First-principles data

Task: estimate the DFT (PBEsol) result for YScAsTe [Cm].
Answer: density of electronic states g(E) within roughly 0.4 eV on either side of the Fermi level 0.422 states/eV per atom and enthalpy of mixing ΔH_mix from the R-3m end members Sc2AsTe and Y2AsTe 15.08 meV/atom

Q: What does DFT-LDA give for CsCl-type RuSi [Pm-3m]?
A: The density of electronic states g(E) within roughly 0.4 eV on either side of the Fermi level is 0.150 states/eV per atom.

Task: estimate the rMS-RPBEl result for Mg_Ga (site 2 of 2) in ordered Ga0.75Al0.25Sb [I222] (1 of 9 replaced).
Answer: density of electronic states g(E) within roughly 0.4 eV on either side of the Fermi level 0.385 states/eV per atom

Task: estimate the HSE06 hybrid DFT result for Au3Ba2Si [Pmm2].
Answer: density of electronic states g(E) within roughly 0.4 eV on either side of the Fermi level 0.450 states/eV per atom

Q: What does HISS give for neutral V_In (site 2 of 2) in ordered In0.6Al0.4As [C2/m] (30-site supercell)?
A: The density of electronic states g(E) within roughly 0.4 eV on either side of the Fermi level is 0.406 states/eV per atom.

Q: What does DFT (PBEsol) give for Pd4MgSr2Si3 [P-4m2]?
A: The density of electronic states g(E) within roughly 0.4 eV on either side of the Fermi level is 0.524 states/eV per atom.

Task: estimate the HISS result for Se_F in AuSrF4 [I4/mcm] (1 of 16 replaced).
Answer: density of electronic states g(E) within roughly 0.4 eV on either side of the Fermi level 0.304 states/eV per atom

Task: estimate the r²SCAN+SOC result for Ta_Nb in Pd9Nb2Y [P4/mmm] (1 of 8 replaced).
Answer: density of electronic states g(E) within roughly 0.4 eV on either side of the Fermi level 0.845 states/eV per atom

Task: estimate the OFR2 result for NbVInC [P-3m1].
Answer: density of electronic states g(E) within roughly 0.4 eV on either side of the Fermi level 0.586 states/eV per atom

Task: estimate the HSE06 hybrid DFT result for Sn substituting for Ga (10-fold site) in MoGa5 [C2/c] (1 in 30).
Answer: density of electronic states g(E) within roughly 0.4 eV on either side of the Fermi level 0.238 states/eV per atom

Q: What does r²SCAN-L give for Ta5C2N3 [Cm]?
A: The density of electronic states g(E) within roughly 0.4 eV on either side of the Fermi level is 0.474 states/eV per atom.

Task: estimate the r²SCAN+rVV10 result for neutral V_Ti in Ti4P3 [I-43d] (28-site supercell).
Answer: density of electronic states g(E) within roughly 0.4 eV on either side of the Fermi level 0.595 states/eV per atom

Task: estimate the r2SCAN meta-GGA result for a neutral Pd vacancy (site 1 of 2) in Sc5Pd4Au [P4/mmm] (40-atom cell).
Answer: density of electronic states g(E) within roughly 0.4 eV on either side of the Fermi level 0.667 states/eV per atom

Q: What does AM05 give for Al3FeSi2 [I4cm]?
A: The density of electronic states g(E) within roughly 0.4 eV on either side of the Fermi level is 0.245 states/eV per atom.

Q: What does DFT (PBEsol) give for Ge_P (next to 1 Al and 3 Ga) in Al3Ga2N3P2 [R3m] (1 of 8 replaced)?
A: The density of electronic states g(E) within roughly 0.4 eV on either side of the Fermi level is 0.141 states/eV per atom.

Task: estimate the OFR2 result for Zn3Ni2Ca [P6/mmm].
Answer: density of electronic states g(E) within roughly 0.4 eV on either side of the Fermi level 0.490 states/eV per atom

Task: estimate the HSE06 hybrid DFT result for a neutral Si vacancy (site 5 of 15) in SnSi15 [P3m1] (64-atom cell).
Answer: density of electronic states g(E) within roughly 0.4 eV on either side of the Fermi level 0.068 states/eV per atom

Q: What does r2SCAN meta-GGA give for neutral V_Ba in Ni2Pt3Ba [P6/mmm] (36-site supercell)?
A: The density of electronic states g(E) within roughly 0.4 eV on either side of the Fermi level is 1.102 states/eV per atom.

Q: What does DFT (PBEsol) give for Ni3Sn-type InTi3?
A: The density of electronic states g(E) within roughly 0.4 eV on either side of the Fermi level is 1.239 states/eV per atom.

Q: What does HSE06 hybrid DFT give for Sc3Zr5Si [Fmm2]?
A: The density of electronic states g(E) within roughly 0.4 eV on either side of the Fermi level is 0.913 states/eV per atom and the enthalpy of mixing ΔH_mix from the I4/mmm end members Sc8Si and Zr8Si is 2.060 meV/atom.

Q: What does vdW-DF2 give for Co_Cr in Z phase (CrNbN) (1 of 8 replaced)?
A: The density of electronic states g(E) within roughly 0.4 eV on either side of the Fermi level is 0.513 states/eV per atom, the spin polarization near the Fermi level is 3.33 %, the net spin magnetic moment per cell is 2.261 Bohr magnetons and the largest atomic spin magnetic moment is 1.325 Bohr magnetons.

Task: estimate the DFT (PBEsol) result for N_C (site 2 of 2) in Al2Ti5C3 MAX phase (16.7% N substitution).
Answer: density of electronic states g(E) within roughly 0.4 eV on either side of the Fermi level 0.363 states/eV per atom

Task: estimate the HSEsol result for a neutral Ba interstitial in Ba2TiNbO6 [Fm-3m] (30-atom cell).
Answer: density of electronic states g(E) within roughly 0.4 eV on either side of the Fermi level 0.201 states/eV per atom

Task: estimate the r2SCAN meta-GGA result for neutral Mo_Ta in Mo2TaTi [P4/mmm] (32-site supercell).
Answer: density of electronic states g(E) within roughly 0.4 eV on either side of the Fermi level 1.143 states/eV per atom

Task: estimate the rVV10 result for a neutral Zr-on-Hf antisite (site 2 of 2) in Hf3Zr2S8Te2 [P-3m1] (45-atom cell).
Answer: density of electronic states g(E) within roughly 0.4 eV on either side of the Fermi level 0.275 states/eV per atom

Q: What does r2SCAN meta-GGA give for As_Ge (site 1 of 3) in Ni3PdSr2Ge4 [C222] (1 of 12 replaced)?
A: The density of electronic states g(E) within roughly 0.4 eV on either side of the Fermi level is 0.549 states/eV per atom.

Task: estimate the DFT (PBEsol) result for PbMo7Nb4Ti4 [Cmmm] (pair in the middle configuration).
Answer: density of electronic states g(E) within roughly 0.4 eV on either side of the Fermi level 0.938 states/eV per atom

Q: What does r2SCAN meta-GGA give for a neutral Cu interstitial in Cu4MnSe4 [I-42m] (36-atom cell)?
A: The density of electronic states g(E) within roughly 0.4 eV on either side of the Fermi level is 0.450 states/eV per atom, the spin polarization near the Fermi level is 44.41 %, the net spin magnetic moment per cell is 13.6 Bohr magnetons and the largest atomic spin magnetic moment is 3.913 Bohr magnetons.

Task: estimate the DFT (PBEsol) result for neutral Ga_i in Ga4Zn3PtLa2 [P-4m2] (30-site supercell).
Answer: density of electronic states g(E) within roughly 0.4 eV on either side of the Fermi level 0.355 states/eV per atom

Task: estimate the r2SCAN meta-GGA result for a neutral Ca-on-Pt antisite in CaPt4P2 [P42/mnm] (28-atom cell).
Answer: density of electronic states g(E) within roughly 0.4 eV on either side of the Fermi level 0.401 states/eV per atom

Task: estimate the SG4 result for La4InCl5 [P-1].
Answer: density of electronic states g(E) within roughly 0.4 eV on either side of the Fermi level 0.562 states/eV per atom

Task: estimate the HSE06 hybrid DFT result for Cd_Mg (next to 4 Ir, 4 Li and 6 Mg) in IrMgLi2 [P-43m] (1 of 8 replaced).
Answer: density of electronic states g(E) within roughly 0.4 eV on either side of the Fermi level 0.259 states/eV per atom